According to LDA, Na2AgNbO4 [I-42m] (remark: doubtful: it includes the strain energy of another functional's geometry) has a formation energy of -1.98 eV per atom.

According to r2SCAN+D4, In2Al5P3As4 [R3m] (remark: doubtful: it includes the strain energy of another functional's geometry) has a formation energy of -0.55 eV per atom.

At the PBEsol+D3(BJ) level, Ga2Al2BAs5 [R3m] (remark: doubtful: it includes the strain energy of another functional's geometry) shows a formation energy of -0.12 eV per atom.

At the PBEsol level, SrAgGa2Sn [Imm2] shows a formation energy of -0.41 eV per atom.

At the LDA level, CsNbO3 [R3m] shows a formation energy of -2.75 eV per atom.

According to r2SCAN+D3(BJ), scandium sesquiselenide [P-3m1] has a formation energy of -1.92 eV per atom.

At the PBEsol+D3(BJ) level, CuGa2AsS2 [I-4m2] shows a formation energy of -0.50 eV per atom.

At the SevenNet-0 (machine-learned potential) level, MnRh2Sn [I4/mmm] shows a formation energy of -0.45 eV per atom.

At the r²SCAN level, RbY2AgS4 [P-6m2] shows a formation energy of -1.85 eV per atom.

At the rVV10 level, Ta2Al3Sn [Fmmm] shows a formation energy of 0.07 eV per atom.

According to optB88-vdW, ordered Sn0.5Ge2.5C [R3m] has a formation energy of 0.51 eV per atom.

At the LDA level, BaSrAlTaO6 [F-43m] shows a formation energy of -3.48 eV per atom.

According to r2SCAN+D3(BJ), SiSeSF5 [Cm] has a formation energy of -2.30 eV per atom.

At the PBEsol level, HfThI8 [I-4m2] shows a formation energy of -1.21 eV per atom.

At the HSE06 level, HfZr2Co6Sn3 [Immm] shows a formation energy of -0.55 eV per atom.

According to optB86b-vdW, ZnGe [C2/m] (remark: doubtful: it includes the strain energy of another functional's geometry) has a formation energy of 0.16 eV per atom.

According to r²SCAN, ordered Hf0.5Ti0.5Zn [P4mm] has a formation energy of -0.16 eV per atom.

At the r²SCAN level, half-Heusler MgPdSb shows a formation energy of -0.67 eV per atom.

At the HSE06 level, Ta5Mo3 [Pmm2] shows a formation energy of -0.13 eV per atom.

According to HSE06, KSbTe2 [P4mm] has a formation energy of -0.46 eV per atom.

According to HSE06, yttrium disilicide [I4/mmm] has a formation energy of -0.25 eV per atom.

According to AM05, Pt10PbGe [P-1] (remark: doubtful: it includes the strain energy of another functional's geometry) has a formation energy of -0.04 eV per atom.

According to r²SCAN, SrMg2P2O8 [P-3] has a formation energy of -2.93 eV per atom.

At the r2SCAN+D4 level, CaAgTeCl [R-3m] (remark: doubtful: it includes the strain energy of another functional's geometry) shows a formation energy of -1.52 eV per atom.